First-principles data

We ran DFT-PBE on IrPt3Si4 in Pm (+3% biaxial strain in (001), no Poisson relaxation) and found that its density of states within about 0.2 eV of the Fermi level is 0.269 states/eV per atom, its energy relative to the unstrained cell is 32.52 meV/atom and its mean in-plane stress, positive in tension is 10.62 GPa.
We ran MACE-MPA-0 (machine-learned potential) on Co6TaW in P-6m2 and found that its elastic constant C44 is 90.25 GPa, its Poisson's ratio (Hill average) is 0.304, its longitudinal speed of sound in a polycrystal is 5.590 km/s, its transverse speed of sound in a polycrystal is 2.965 km/s and its elastic Debye temperature is 431.9 K.
We ran hybrid DFT (HSE06) on ordered PbZr0.5Ti0.5O3 in I4/m and found that its calculated smallest direct gap is 3.655 eV.
We ran DFT-PBE on γ-HMnO2 and found that its magnetic moment is 0.0 μB per atom.